Within CHGNet 0.3.0 (machine-learned potential), a tetragonal ordered SnS0.2Se0.8(100) slab (space group I4/mmm, tetragonal) (4.2 Å thin film) is found to have a surface energy of 0.10 J/m2.